Relaxed structures from a DFT study of a Ge vacancy near the interface of pseudomorphic Si on Si0.75Ge0.25(001)

They can include metastable forms and reference structures, such as a clean host or a free molecule. Learned potentials proposed many of the starting structures, and made any amorphous part.

A periodic cell (Ge29Si210, charge -4), relaxed in r2SCAN:
239
Lattice="12.287 0 0 0 12.287 0 0 0 32.6992" pbc="T T T"
Si 8.036 0.615 0.72
Si 11.732 1.879 0.745
Si 6.776 4.342 0.716
Ge 10.483 5.546 0.738
Si 1.897 6.771 0.75
Si 5.56 8.018 0.74
Ge 9.248 9.235 0.745
Ge 0.69 10.418 0.739
Si 4.353 11.685 0.749
Si 3.11 3.094 0.762
Si 3.734 1.243 2.103
Ge 7.417 2.481 2.1
Si 11.12 3.693 2.124
Si 2.495 4.944 2.118
Si 6.203 6.181 2.078
Si 9.886 7.392 2.143
Si 4.955 9.849 2.125
Si 8.599 11.092 2.12
Ge 0.096 0.034 2.151
Si 1.315 8.58 2.159
Si 8.024 6.79 3.443
Si 1.984 0.599 3.546
Si 5.555 1.827 3.465
Si 9.294 3.078 3.477
Si 0.657 4.341 3.477
Ge 4.354 5.626 3.516
Si 11.743 7.985 3.487
Si 3.144 9.249 3.534
Si 6.786 10.465 3.494
Ge 10.461 11.683 3.518
Si 6.171 0.033 4.847
Ge 8.65 4.938 4.848
Si 7.412 8.595 4.804
Si 11.151 9.809 4.842
Si 9.844 1.274 4.882
Ge 1.258 2.47 4.865
Ge 4.95 3.674 4.87
Si 0.07 6.166 4.872
Si 3.791 7.491 4.969
Si 2.663 11.083 4.955
Si 8 0.644 6.186
Si 11.668 1.846 6.246
Si 6.797 4.305 6.245
Si 10.521 5.54 6.236
Si 1.918 6.799 6.234
Ge 9.271 9.201 6.177
Ge 0.709 10.473 6.224
Si 3.085 3.093 6.264
Ge 5.666 8.19 6.417
Si 4.529 11.645 6.408
Si 12.223 0.002 7.61
Si 3.69 1.242 7.573
Si 7.359 2.451 7.571
Si 11.069 3.687 7.598
Si 2.485 4.94 7.593
Si 6.185 6.136 7.578
Si 9.854 7.343 7.585
Si 1.402 8.645 7.61
Ge 8.298 10.976 7.572
Si 5.75 10.189 8.149
Si 1.822 0.615 8.929
Si 5.503 1.877 8.938
Si 9.202 3.044 8.93
Si 0.631 4.311 8.942
Si 4.333 5.529 8.939
Si 8.003 6.724 8.945
Ge 11.745 8.019 8.936
Ge 3.358 9.356 8.925
Si 10.307 11.618 8.894
Ge 6.038 12.096 10.041
Ge 7.172 8.7 10.062
Si 9.762 1.169 10.256
Si 1.241 2.46 10.278
Si 4.901 3.693 10.306
Si 8.562 4.875 10.273
Si 0.021 6.136 10.31
Ge 3.684 7.369 10.337
Si 10.981 9.846 10.309
Si 2.376 11.065 10.304
Si 7.891 0.529 11.55
Ge 11.649 1.786 11.628
Ge 10.4 5.553 11.638
Si 9.07 9.227 11.559
Si 0.556 10.431 11.65
Si 3.054 3.079 11.666
Si 6.739 4.287 11.665
Si 1.818 6.737 11.696
Si 5.568 7.92 11.682
Ge 4.234 11.706 11.655
Si 7.345 2.399 12.945
Si 3.621 1.248 13.047
Si 2.447 4.906 13.044
Si 9.713 7.425 12.971
Si 1.211 8.604 13.005
Ge 4.899 9.788 13.04
Si 8.553 11.046 12.98
Si 12.266 12.235 13.047
Ge 11.03 3.673 13.057
Si 6.132 6.108 13.06
Si 1.816 0.572 14.396
Ge 5.508 1.839 14.402
Si 9.131 3.058 14.375
Si 0.625 4.283 14.398
Si 4.283 5.517 14.415
Si 7.959 6.753 14.404
Ge 11.602 8.018 14.353
Si 3.025 9.188 14.415
Si 6.761 10.441 14.409
Si 10.397 11.648 14.36
Ge 9.781 1.214 15.764
Ge 1.217 2.431 15.791
Si 4.901 3.704 15.797
Si 8.568 4.906 15.753
Ge 12.27 6.129 15.777
Si 3.666 7.361 15.771
Si 7.359 8.598 15.766
Si 11.012 9.858 15.774
Si 2.434 11.036 15.767
Si 6.124 12.252 15.786
Si 6.746 4.309 17.14
Si 10.397 5.499 17.141
Si 5.514 7.989 17.123
Si 9.192 9.21 17.136
Si 0.585 10.448 17.125
Si 4.275 11.656 17.131
Si 7.934 0.593 17.164
Si 11.638 1.834 17.171
Si 3.087 3.071 17.163
Si 1.853 6.759 17.157
Si 3.683 1.217 18.5
Si 7.355 2.459 18.499
Si 11.035 3.68 18.512
Si 2.453 4.912 18.51
Si 6.133 6.152 18.494
Si 9.813 7.363 18.488
Si 1.215 8.607 18.491
Si 4.9 9.823 18.494
Si 8.582 11.045 18.508
Si 12.271 12.278 18.505
Si 11.663 7.98 19.846
Si 1.835 0.612 19.855
Si 5.522 1.841 19.861
Si 9.198 3.066 19.865
Si 0.604 4.299 19.857
Si 4.298 5.532 19.86
Si 7.976 6.761 19.856
Si 3.059 9.218 19.854
Si 6.742 10.436 19.861
Si 10.431 11.664 19.86
Si 6.144 0 21.216
Si 9.826 1.224 21.217
Si 1.227 2.458 21.212
Si 4.914 3.689 21.216
Si 8.595 4.918 21.214
Si 12.285 6.145 21.212
Si 3.683 7.377 21.213
Si 7.368 8.601 21.22
Si 11.055 9.822 21.211
Si 2.456 11.06 21.215
Si 7.988 0.613 22.575
Si 11.674 1.844 22.57
Si 3.072 3.076 22.569
Si 6.759 4.302 22.575
Si 10.444 5.532 22.569
Si 1.843 6.761 22.569
Si 5.527 7.989 22.573
Si 9.216 9.216 22.574
Si 0.614 10.444 22.568
Si 4.302 11.677 22.572
Si 0.007 0.004 23.927
Si 3.695 1.236 23.927
Si 7.383 2.46 23.929
Si 11.067 3.691 23.927
Si 2.464 4.92 23.926
Si 6.151 6.148 23.93
Si 9.838 7.375 23.93
Si 1.237 8.606 23.927
Si 4.924 9.836 23.928
Si 8.611 11.061 23.932
Si 1.854 0.623 25.283
Si 5.542 1.847 25.285
Si 9.229 3.076 25.286
Si 0.625 4.308 25.285
Si 4.311 5.533 25.284
Si 7.999 6.761 25.287
Si 11.684 7.994 25.287
Si 3.083 9.223 25.283
Si 6.77 10.448 25.287
Si 10.457 11.681 25.289
Si 6.163 0.007 26.643
Si 9.851 1.239 26.648
Si 1.249 2.468 26.642
Si 4.935 3.692 26.64
Si 8.619 4.919 26.644
Si 0.018 6.152 26.643
Si 3.705 7.381 26.637
Si 7.394 8.608 26.643
Si 11.08 9.841 26.644
Si 2.478 11.07 26.639
Si 8.008 0.623 28.002
Si 11.698 1.858 28.005
Si 3.097 3.082 27.998
Si 6.779 4.303 28
Si 10.464 5.535 28.001
Si 1.866 6.77 27.996
Si 5.552 7.991 27.993
Si 9.24 9.228 28.001
Si 0.641 10.459 27.999
Si 4.321 11.683 27.999
Si 4.947 9.837 29.346
Si 0.039 0.018 29.36
Si 3.717 1.243 29.358
Si 7.399 2.464 29.363
Si 11.089 3.701 29.367
Si 2.489 4.929 29.352
Si 6.166 6.15 29.352
Si 9.856 7.382 29.353
Si 1.263 8.618 29.352
Si 8.635 11.073 29.362
Si 1.884 0.634 30.724
Si 5.558 1.854 30.724
Si 9.246 3.078 30.721
Si 0.656 4.321 30.717
Si 4.328 5.543 30.718
Si 8.008 6.771 30.703
Si 11.708 7.999 30.701
Si 3.114 9.224 30.709
Si 6.787 10.457 30.708
Si 10.488 11.693 30.715
Si 11.104 9.841 32.047
Si 6.185 0.008 32.076
Si 9.885 1.242 32.088
Si 1.277 2.486 32.083
Si 4.937 3.699 32.079
Si 8.611 4.928 32.054
Si 0.066 6.175 32.065
Si 3.726 7.388 32.081
Si 7.381 8.608 32.058
Si 2.538 11.076 32.059

A periodic cell (Ge29Si210, charge -4), relaxed in r2SCAN:
239
Lattice="12.287 0 0 0 12.287 0 0 0 32.6992" pbc="T T T"
Si 8.034 0.612 0.738
Si 11.701 1.907 0.744
Si 3.087 3.08 0.736
Si 6.771 4.343 0.713
Si 1.872 6.765 0.744
Si 5.549 8.012 0.738
Ge 0.664 10.417 0.728
Si 4.341 11.681 0.748
Ge 10.475 5.55 0.758
Ge 9.248 9.23 0.762
Ge 0.037 0.045 2.111
Si 3.719 1.245 2.092
Ge 7.41 2.488 2.104
Si 2.456 4.913 2.088
Si 6.198 6.178 2.075
Si 1.281 8.577 2.148
Si 4.934 9.838 2.12
Si 8.617 11.088 2.143
Si 11.124 3.718 2.167
Si 9.899 7.398 2.176
Ge 4.318 5.564 3.445
Si 1.906 0.635 3.466
Si 5.548 1.827 3.466
Si 9.282 3.085 3.492
Si 0.661 4.4 3.541
Si 8.023 6.789 3.451
Si 11.751 7.996 3.546
Si 3.104 9.239 3.503
Si 6.779 10.456 3.479
Ge 10.483 11.658 3.571
Si 6.16 0.012 4.834
Si 7.426 8.607 4.805
Si 2.493 11.111 4.828
Si 9.831 1.27 4.888
Ge 1.241 2.476 4.86
Ge 4.939 3.672 4.873
Ge 8.666 4.955 4.871
Si 3.689 7.387 4.858
Si 0.145 6.248 4.996
Si 11.23 9.81 4.954
Si 7.973 0.648 6.198
Si 11.648 1.869 6.247
Si 6.798 4.314 6.248
Ge 5.572 7.996 6.188
Ge 9.292 9.174 6.205
Si 4.321 11.703 6.173
Si 3.074 3.083 6.267
Si 10.544 5.575 6.263
Si 1.991 6.957 6.437
Ge 0.832 10.383 6.422
Si 12.257 0.034 7.577
Si 3.664 1.214 7.568
Si 7.365 2.462 7.58
Si 11.076 3.708 7.607
Si 2.493 4.942 7.58
Si 6.169 6.133 7.593
Si 9.97 7.381 7.649
Ge 4.588 9.764 7.584
Ge 8.533 11.048 7.583
Si 2.108 8.937 8.234
Si 1.804 0.614 8.932
Si 5.503 1.855 8.914
Si 9.208 3.062 8.938
Si 8.043 6.737 8.911
Ge 11.948 8.099 8.948
Si 6.589 10.382 8.873
Si 0.639 4.329 8.951
Si 4.316 5.509 8.96
Si 10.428 11.658 8.959
Si 2.24 10.853 10.031
Ge 3.477 7.467 10.089
Si 9.784 1.203 10.284
Si 1.244 2.469 10.277
Si 4.894 3.665 10.303
Si 8.546 4.888 10.28
Si 0.005 6.151 10.321
Ge 7.299 8.572 10.278
Si 11 9.822 10.345
Ge 6.103 12.258 10.266
Ge 4.11 11.56 11.508
Ge 11.667 1.799 11.647
Ge 10.396 5.549 11.641
Si 5.387 7.922 11.576
Si 0.57 10.432 11.648
Si 7.965 0.602 11.672
Si 3.048 3.062 11.666
Si 6.721 4.282 11.659
Si 1.83 6.707 11.679
Si 9.146 9.235 11.67
Si 3.583 1.16 12.957
Si 7.351 2.449 13.009
Si 2.442 4.893 13.044
Si 6.069 6.131 12.991
Si 9.736 7.397 13.022
Si 1.214 8.581 12.986
Ge 4.86 9.77 13.01
Si 8.559 11.056 13.043
Si 12.268 12.227 13.05
Ge 11.023 3.676 13.071
Si 1.813 0.557 14.389
Ge 5.466 1.791 14.358
Si 9.139 3.077 14.415
Si 0.623 4.28 14.403
Si 4.271 5.509 14.403
Si 7.911 6.754 14.373
Ge 11.625 8.011 14.373
Si 3.006 9.171 14.412
Si 6.726 10.432 14.399
Si 10.413 11.646 14.39
Ge 9.776 1.213 15.781
Ge 1.216 2.421 15.786
Si 4.88 3.677 15.764
Si 8.543 4.924 15.757
Ge 12.269 6.119 15.79
Si 3.656 7.349 15.769
Si 7.334 8.59 15.754
Si 11.014 9.846 15.789
Si 2.424 11.022 15.765
Si 6.099 12.24 15.78
Si 6.722 4.286 17.123
Si 10.382 5.504 17.143
Si 5.499 7.977 17.123
Si 9.175 9.201 17.127
Si 0.583 10.44 17.137
Si 4.258 11.646 17.133
Si 7.916 0.58 17.158
Si 11.637 1.828 17.174
Si 3.078 3.067 17.159
Si 1.847 6.752 17.165
Si 3.671 1.211 18.499
Si 7.341 2.447 18.492
Si 11.024 3.678 18.508
Si 2.443 4.904 18.512
Si 6.115 6.133 18.484
Si 9.799 7.362 18.49
Si 1.209 8.599 18.499
Si 4.888 9.813 18.494
Si 8.566 11.034 18.503
Si 12.263 12.272 18.51
Si 7.96 6.747 19.848
Si 11.649 7.976 19.848
Si 1.825 0.609 19.858
Si 5.51 1.833 19.86
Si 9.186 3.055 19.858
Si 0.592 4.294 19.857
Si 4.286 5.524 19.862
Si 3.051 9.211 19.859
Si 6.73 10.427 19.86
Si 10.417 11.655 19.857
Si 9.813 1.216 21.213
Si 1.214 2.453 21.214
Si 4.902 3.68 21.216
Si 8.583 4.907 21.209
Si 12.272 6.14 21.211
Si 3.672 7.369 21.217
Si 7.354 8.588 21.215
Si 11.042 9.817 21.213
Si 2.446 11.056 21.217
Si 6.132 12.278 21.215
Si 7.975 0.605 22.573
Si 11.66 1.837 22.568
Si 3.059 3.071 22.571
Si 6.747 4.295 22.573
Si 10.431 5.524 22.566
Si 1.83 6.756 22.57
Si 5.516 7.982 22.575
Si 9.201 9.206 22.57
Si 0.602 10.44 22.568
Si 4.291 11.671 22.573
Si 3.683 1.23 23.928
Si 7.37 2.453 23.928
Si 11.053 3.684 23.925
Si 2.452 4.915 23.927
Si 6.139 6.141 23.93
Si 9.825 7.367 23.927
Si 1.224 8.601 23.928
Si 4.912 9.83 23.929
Si 8.597 11.053 23.93
Si 12.283 12.285 23.927
Si 1.842 0.616 25.284
Si 5.529 1.843 25.286
Si 9.214 3.07 25.285
Si 0.612 4.301 25.284
Si 4.299 5.529 25.285
Si 7.987 6.757 25.287
Si 11.67 7.987 25.285
Si 3.071 9.218 25.284
Si 6.757 10.444 25.288
Si 10.443 11.673 25.286
Si 6.15 0.003 26.645
Si 9.837 1.232 26.645
Si 1.236 2.462 26.642
Si 4.922 3.688 26.642
Si 8.605 4.913 26.642
Si 0.005 6.146 26.641
Si 3.693 7.377 26.639
Si 7.382 8.605 26.644
Si 11.065 9.833 26.642
Si 2.466 11.064 26.642
Si 7.994 0.621 28.002
Si 11.684 1.851 28.001
Si 3.084 3.077 27.999
Si 6.764 4.303 28.002
Si 10.45 5.53 27.997
Si 1.853 6.765 27.995
Si 5.541 7.99 27.995
Si 9.226 9.226 28.003
Si 0.626 10.45 27.996
Si 4.309 11.679 28.004
Si 9.842 7.377 29.35
Si 0.022 0.009 29.355
Si 3.705 1.239 29.363
Si 7.384 2.464 29.363
Si 11.074 3.695 29.361
Si 2.475 4.926 29.352
Si 6.155 6.15 29.354
Si 1.249 8.611 29.352
Si 4.939 9.834 29.353
Si 8.621 11.073 29.364
Si 1.864 0.623 30.717
Si 5.547 1.851 30.73
Si 9.23 3.082 30.717
Si 0.639 4.315 30.711
Si 4.314 5.543 30.716
Si 7.999 6.771 30.708
Si 11.691 7.992 30.698
Si 3.101 9.22 30.71
Si 6.78 10.455 30.717
Si 10.472 11.697 30.718
Si 11.085 9.837 32.039
Si 6.18 0.007 32.087
Si 9.865 1.254 32.089
Si 1.252 2.472 32.07
Si 4.925 3.704 32.078
Si 8.607 4.929 32.058
Si 0.047 6.167 32.061
Si 3.708 7.384 32.083
Si 7.378 8.606 32.069
Si 2.523 11.072 32.059

A periodic cell (Ge29Si210, charge -3, net moment 1 μB), relaxed in r2SCAN:
239
Lattice="12.287 0 0 0 12.287 0 0 0 32.6992" pbc="T T T"
Si 8.035 0.612 0.74
Si 11.701 1.907 0.745
Si 3.088 3.079 0.736
Si 6.771 4.344 0.713
Si 1.872 6.765 0.742
Si 5.55 8.012 0.738
Ge 0.664 10.417 0.728
Si 4.341 11.682 0.748
Ge 10.476 5.55 0.758
Ge 9.248 9.23 0.761
Ge 0.038 0.045 2.11
Si 3.72 1.246 2.093
Ge 7.41 2.489 2.104
Si 2.457 4.914 2.087
Si 6.198 6.178 2.077
Si 1.282 8.577 2.147
Si 4.935 9.838 2.12
Si 8.618 11.087 2.145
Si 11.126 3.718 2.167
Si 9.9 7.398 2.175
Ge 4.317 5.565 3.446
Si 1.905 0.636 3.465
Si 5.548 1.827 3.466
Si 9.282 3.086 3.492
Si 0.663 4.4 3.541
Si 8.024 6.789 3.452
Si 11.752 7.996 3.546
Si 3.105 9.239 3.502
Si 6.779 10.456 3.479
Ge 10.486 11.657 3.573
Si 6.161 0.012 4.834
Si 7.426 8.608 4.806
Si 2.494 11.111 4.826
Si 9.831 1.27 4.888
Ge 1.242 2.477 4.86
Ge 4.941 3.673 4.872
Ge 8.668 4.955 4.872
Si 3.69 7.388 4.859
Si 0.146 6.25 4.997
Si 11.232 9.809 4.956
Si 7.973 0.648 6.198
Si 11.648 1.87 6.246
Si 6.799 4.314 6.247
Ge 5.572 7.996 6.189
Ge 9.293 9.174 6.205
Si 4.32 11.703 6.173
Si 3.075 3.082 6.266
Si 10.546 5.575 6.263
Si 1.993 6.957 6.44
Ge 0.834 10.384 6.424
Si 12.256 0.035 7.577
Si 3.664 1.214 7.569
Si 7.365 2.461 7.58
Si 11.077 3.708 7.607
Si 2.495 4.941 7.581
Si 6.171 6.133 7.593
Si 9.971 7.382 7.648
Ge 4.587 9.765 7.583
Ge 8.532 11.048 7.582
Si 2.11 8.937 8.234
Si 1.803 0.614 8.932
Si 5.502 1.854 8.914
Si 9.208 3.062 8.938
Si 8.044 6.738 8.912
Ge 11.95 8.098 8.949
Si 6.589 10.382 8.873
Si 0.64 4.328 8.951
Si 4.318 5.508 8.959
Si 10.427 11.657 8.958
Si 2.24 10.852 10.028
Ge 3.474 7.464 10.088
Si 9.784 1.203 10.284
Si 1.242 2.469 10.278
Si 4.895 3.663 10.303
Si 8.546 4.889 10.28
Si 0.005 6.15 10.322
Ge 7.299 8.573 10.278
Si 11 9.822 10.344
Ge 6.102 12.257 10.266
Ge 4.11 11.558 11.508
Ge 11.666 1.798 11.648
Ge 10.395 5.549 11.642
Si 5.384 7.925 11.573
Si 0.57 10.431 11.648
Si 7.964 0.602 11.671
Si 3.047 3.061 11.666
Si 6.721 4.282 11.659
Si 1.828 6.706 11.681
Si 9.146 9.234 11.67
Si 3.583 1.159 12.957
Si 7.351 2.448 13.009
Si 2.442 4.891 13.045
Si 6.066 6.132 12.988
Si 9.736 7.397 13.022
Si 1.214 8.582 12.987
Ge 4.86 9.77 13.011
Si 8.559 11.056 13.043
Si 12.269 12.227 13.049
Ge 11.022 3.676 13.071
Si 1.812 0.557 14.39
Ge 5.465 1.791 14.357
Si 9.139 3.076 14.415
Si 0.622 4.279 14.403
Si 4.27 5.508 14.404
Si 7.909 6.756 14.371
Ge 11.625 8.01 14.373
Si 3.006 9.171 14.413
Si 6.726 10.432 14.399
Si 10.413 11.646 14.389
Ge 9.777 1.212 15.781
Ge 1.216 2.421 15.786
Si 4.88 3.675 15.764
Si 8.541 4.924 15.755
Ge 12.268 6.119 15.79
Si 3.656 7.349 15.769
Si 7.334 8.59 15.755
Si 11.014 9.846 15.789
Si 2.423 11.022 15.766
Si 6.098 12.24 15.779
Si 6.721 4.285 17.123
Si 10.38 5.505 17.141
Si 5.499 7.977 17.123
Si 9.175 9.201 17.127
Si 0.582 10.44 17.137
Si 4.258 11.646 17.133
Si 7.916 0.58 17.157
Si 11.637 1.828 17.175
Si 3.077 3.066 17.159
Si 1.847 6.751 17.164
Si 3.671 1.211 18.499
Si 7.341 2.447 18.493
Si 11.023 3.678 18.507
Si 2.443 4.904 18.512
Si 6.115 6.133 18.485
Si 9.799 7.362 18.49
Si 1.209 8.599 18.499
Si 4.888 9.813 18.494
Si 8.566 11.035 18.503
Si 12.263 12.272 18.511
Si 7.96 6.747 19.849
Si 11.649 7.976 19.847
Si 1.825 0.608 19.858
Si 5.51 1.832 19.861
Si 9.185 3.055 19.858
Si 0.59 4.295 19.855
Si 4.286 5.524 19.862
Si 3.051 9.21 19.859
Si 6.729 10.427 19.86
Si 10.416 11.655 19.857
Si 9.812 1.216 21.214
Si 1.213 2.454 21.213
Si 4.902 3.68 21.217
Si 8.583 4.907 21.21
Si 12.272 6.14 21.212
Si 3.672 7.369 21.216
Si 7.353 8.588 21.215
Si 11.041 9.818 21.212
Si 2.446 11.056 21.217
Si 6.132 12.278 21.215
Si 7.975 0.605 22.573
Si 11.66 1.837 22.568
Si 3.059 3.071 22.571
Si 6.747 4.295 22.573
Si 10.431 5.523 22.566
Si 1.83 6.755 22.57
Si 5.516 7.981 22.575
Si 9.201 9.206 22.57
Si 0.601 10.44 22.568
Si 4.29 11.671 22.573
Si 3.682 1.23 23.928
Si 7.369 2.453 23.928
Si 11.053 3.684 23.926
Si 2.452 4.915 23.928
Si 6.139 6.141 23.93
Si 9.825 7.367 23.927
Si 1.224 8.601 23.928
Si 4.912 9.83 23.929
Si 8.597 11.053 23.93
Si 12.282 12.285 23.927
Si 1.842 0.616 25.284
Si 5.528 1.843 25.285
Si 9.214 3.07 25.285
Si 0.612 4.301 25.284
Si 4.298 5.529 25.285
Si 7.986 6.757 25.287
Si 11.67 7.987 25.284
Si 3.07 9.218 25.284
Si 6.757 10.444 25.288
Si 10.443 11.673 25.286
Si 6.149 0.004 26.645
Si 9.837 1.232 26.645
Si 1.236 2.462 26.643
Si 4.921 3.689 26.642
Si 8.605 4.914 26.642
Si 0.005 6.147 26.642
Si 3.693 7.377 26.639
Si 7.382 8.605 26.643
Si 11.066 9.833 26.642
Si 2.466 11.065 26.642
Si 7.994 0.621 28.002
Si 11.684 1.851 28.001
Si 3.084 3.076 28
Si 6.764 4.303 28.002
Si 10.45 5.531 27.997
Si 1.853 6.765 27.995
Si 5.541 7.99 27.995
Si 9.226 9.226 28.002
Si 0.626 10.45 27.996
Si 4.309 11.679 28.003
Si 9.842 7.378 29.35
Si 0.022 0.009 29.355
Si 3.705 1.239 29.364
Si 7.384 2.464 29.363
Si 11.074 3.695 29.362
Si 2.475 4.926 29.351
Si 6.155 6.151 29.354
Si 1.25 8.611 29.353
Si 4.939 9.834 29.353
Si 8.621 11.074 29.364
Si 1.864 0.623 30.717
Si 5.549 1.851 30.731
Si 9.23 3.082 30.717
Si 0.639 4.315 30.711
Si 4.314 5.543 30.715
Si 7.999 6.771 30.708
Si 11.691 7.992 30.698
Si 3.101 9.22 30.71
Si 6.78 10.455 30.717
Si 10.472 11.697 30.718
Si 11.085 9.837 32.04
Si 6.181 0.006 32.088
Si 9.865 1.255 32.088
Si 1.253 2.473 32.07
Si 4.926 3.704 32.077
Si 8.607 4.93 32.059
Si 0.047 6.168 32.061
Si 3.709 7.384 32.083
Si 7.378 8.607 32.069
Si 2.523 11.072 32.059

A periodic cell (Ge29Si210, charge -2), relaxed in r2SCAN:
239
Lattice="12.287 0 0 0 12.287 0 0 0 32.6992" pbc="T T T"
Si 7.979 0.638 0.718
Si 11.668 1.925 0.744
Si 6.726 4.373 0.726
Si 1.839 6.786 0.743
Si 5.511 8.035 0.739
Ge 9.201 9.25 0.748
Ge 0.629 10.444 0.727
Si 4.301 11.707 0.747
Si 3.057 3.107 0.754
Ge 10.42 5.569 0.76
Ge 0.009 0.07 2.118
Si 3.686 1.267 2.105
Ge 7.368 2.508 2.097
Si 2.425 4.95 2.107
Si 6.141 6.212 2.097
Si 1.237 8.598 2.139
Si 4.889 9.863 2.117
Si 8.541 11.111 2.109
Si 11.075 3.733 2.162
Si 9.814 7.416 2.171
Si 1.877 0.66 3.492
Si 5.515 1.859 3.474
Si 9.231 3.107 3.489
Si 0.616 4.407 3.528
Ge 4.269 5.62 3.495
Si 7.942 6.834 3.493
Si 11.681 8.004 3.498
Si 3.056 9.268 3.5
Si 6.724 10.483 3.48
Ge 10.392 11.71 3.508
Si 6.134 0.042 4.834
Si 11.064 9.832 4.827
Si 2.482 11.127 4.849
Si 9.796 1.297 4.885
Ge 1.221 2.514 4.881
Ge 4.906 3.707 4.883
Ge 8.597 4.968 4.867
Si 3.627 7.465 4.915
Si 7.293 8.653 4.865
Si 0.043 6.248 4.954
Si 7.952 0.677 6.207
Si 11.626 1.884 6.246
Si 10.476 5.555 6.248
Ge 9.21 9.195 6.191
Ge 0.604 10.487 6.218
Si 4.316 11.76 6.203
Si 3.052 3.156 6.291
Si 6.746 4.353 6.273
Ge 5.434 8.107 6.342
Si 1.856 6.947 6.393
Si 12.282 0.066 7.583
Si 3.668 1.28 7.569
Si 7.351 2.495 7.594
Si 11.059 3.71 7.611
Si 2.456 5.005 7.631
Si 6.086 6.173 7.631
Si 9.799 7.34 7.597
Ge 8.604 11.099 7.589
Si 1.314 8.863 7.842
Ge 4.654 10.011 7.833
Si 1.924 0.389 8.897
Si 5.507 1.894 8.937
Si 7.961 6.734 8.939
Si 6.735 10.48 8.928
Si 9.21 3.06 8.95
Si 0.648 4.241 8.962
Si 4.256 5.634 9.025
Ge 11.667 7.975 8.954
Si 10.487 11.663 8.965
Si 2.572 10.32 9.633
Si 1.318 2.319 10.236
Ge 6.162 0.032 10.325
Si 9.83 1.203 10.294
Si 4.891 3.727 10.309
Si 8.56 4.892 10.291
Si 0.053 6.095 10.326
Ge 3.571 7.647 10.273
Ge 7.336 8.602 10.318
Si 11.041 9.812 10.361
Ge 4.146 11.469 11.435
Si 0.778 10.293 11.464
Ge 11.738 1.751 11.634
Ge 10.432 5.53 11.648
Si 8.032 0.615 11.701
Si 3.08 3.006 11.652
Si 6.748 4.275 11.674
Si 1.88 6.689 11.697
Si 5.495 7.9 11.696
Si 9.199 9.222 11.695
Si 3.644 1.091 12.915
Si 0.108 12.113 12.925
Si 7.398 2.447 13.025
Si 2.473 4.844 13.03
Si 9.789 7.378 13.042
Si 1.251 8.548 12.995
Ge 4.937 9.784 13.05
Ge 11.078 3.64 13.056
Si 6.153 6.099 13.053
Si 8.615 11.048 13.057
Si 1.865 0.509 14.344
Ge 5.504 1.759 14.343
Si 10.52 11.603 14.333
Si 9.195 3.063 14.416
Si 0.664 4.25 14.403
Si 4.304 5.477 14.4
Si 7.982 6.728 14.415
Ge 11.674 7.989 14.39
Si 3.058 9.151 14.406
Si 6.793 10.424 14.433
Ge 9.851 1.175 15.743
Ge 1.254 2.374 15.758
Si 4.915 3.644 15.756
Si 8.606 4.896 15.78
Ge 0.024 6.09 15.793
Si 3.693 7.325 15.764
Si 7.387 8.573 15.776
Si 11.058 9.829 15.79
Si 2.465 10.998 15.757
Si 6.149 12.231 15.79
Si 7.979 0.566 17.142
Si 3.107 3.035 17.144
Si 6.759 4.263 17.118
Si 5.535 7.957 17.121
Si 9.221 9.191 17.139
Si 0.623 10.424 17.135
Si 4.296 11.63 17.128
Si 11.682 1.804 17.164
Si 10.432 5.485 17.16
Si 1.885 6.731 17.164
Si 3.701 1.191 18.496
Si 7.384 2.428 18.486
Si 11.063 3.652 18.509
Si 2.474 4.877 18.503
Si 6.147 6.112 18.481
Si 9.838 7.348 18.498
Si 1.24 8.581 18.497
Si 4.916 9.796 18.491
Si 8.599 11.025 18.505
Si 0.007 12.254 18.511
Si 7.987 6.737 19.846
Si 1.852 0.596 19.857
Si 5.541 1.817 19.851
Si 9.216 3.045 19.858
Si 0.622 4.279 19.857
Si 4.312 5.506 19.855
Si 11.681 7.966 19.853
Si 3.076 9.198 19.857
Si 6.754 10.418 19.856
Si 10.444 11.647 19.859
Si 9.831 1.207 21.216
Si 1.235 2.44 21.214
Si 4.926 3.665 21.21
Si 8.604 4.898 21.208
Si 0.007 6.127 21.211
Si 3.691 7.354 21.21
Si 7.372 8.579 21.211
Si 11.061 9.809 21.214
Si 2.464 11.043 21.216
Si 6.149 12.267 21.213
Si 7.988 0.6 22.573
Si 11.674 1.833 22.569
Si 3.077 3.064 22.568
Si 6.763 4.29 22.57
Si 10.446 5.52 22.565
Si 1.846 6.749 22.569
Si 5.529 7.976 22.57
Si 9.214 9.202 22.569
Si 0.615 10.436 22.569
Si 4.303 11.666 22.572
Si 3.688 1.225 23.928
Si 7.375 2.449 23.927
Si 11.059 3.68 23.925
Si 2.46 4.909 23.926
Si 6.146 6.136 23.927
Si 9.831 7.364 23.926
Si 1.23 8.596 23.926
Si 4.917 9.824 23.927
Si 8.602 11.049 23.929
Si 0 12.282 23.928
Si 1.841 0.62 25.284
Si 5.528 1.845 25.284
Si 9.215 3.072 25.284
Si 0.613 4.304 25.282
Si 4.3 5.531 25.282
Si 7.987 6.758 25.284
Si 11.671 7.989 25.284
Si 3.071 9.22 25.282
Si 6.756 10.445 25.285
Si 10.443 11.676 25.286
Si 6.141 0.005 26.642
Si 9.828 1.235 26.646
Si 1.226 2.466 26.642
Si 4.912 3.691 26.64
Si 8.598 4.916 26.642
Si 12.284 6.149 26.641
Si 3.685 7.379 26.636
Si 7.375 8.606 26.641
Si 11.059 9.836 26.642
Si 2.457 11.067 26.64
Si 7.979 0.629 28
Si 11.669 1.861 28.004
Si 3.067 3.089 27.999
Si 6.751 4.311 27.999
Si 10.438 5.54 27.998
Si 1.84 6.775 27.994
Si 5.527 7.997 27.991
Si 9.214 9.233 28
Si 0.614 10.461 27.998
Si 4.295 11.689 28.001
Si 4.915 9.842 29.346
Si 0.003 0.021 29.357
Si 3.681 1.252 29.36
Si 7.361 2.472 29.361
Si 11.052 3.706 29.366
Si 2.451 4.937 29.354
Si 6.132 6.157 29.351
Si 9.822 7.387 29.35
Si 1.23 8.621 29.353
Si 8.6 11.081 29.361
Si 1.839 0.645 30.72
Si 5.516 1.872 30.725
Si 9.2 3.095 30.718
Si 0.611 4.334 30.718
Si 4.288 5.557 30.716
Si 7.971 6.784 30.703
Si 11.666 8.008 30.699
Si 3.077 9.237 30.708
Si 6.749 10.469 30.709
Si 10.445 11.71 30.714
Si 11.053 9.854 32.04
Si 6.136 0.024 32.072
Si 9.832 1.266 32.087
Si 1.225 2.496 32.079
Si 4.892 3.722 32.083
Si 8.563 4.944 32.059
Si 0.007 6.186 32.071
Si 3.677 7.4 32.081
Si 7.338 8.62 32.06
Si 2.49 11.09 32.057
